{"formula": "K4Mn15Se21", "sg": "C2/m", "xc": "DFT (r2SCAN)", "volume [Å³/atom]": 22.6}
{"formula": "Ti7Sn3O20", "sg": "Cmmm", "xc": "DFT (r2SCAN)", "density [g/cm³]": 5.13, "energy above competing phases [meV/atom]": 37, "cohesive energy [eV/atom]": 6.16}
{"formula": "SnB2O4", "sg": "Pbcn", "xc": "DFT (r2SCAN)", "volume [Å³/atom]": 11.5}
{"formula": "Be2SiS2Br4(310) surface", "sg": "Ibam", "xc": "DFT (r2SCAN)", "surface energy [J/m2]": 0.03}